HSE12s gives Fe5Ni6Ge (space group C2/m) a theoretical Eg of 0.0 eV.
HISS gives Au3Bi3Te5Se (space group Cm) (remark: doubtful: the cells may differ in a second way, such as a distortion that only some of them made, so their differences needn't come from the stated change) a theoretical Eg of 0.8 eV.